DFT results

- TiCoSi (Pnma), (001) surface, 10.3 Å film: DFT (r2SCAN) vacuum work function 3.73 eV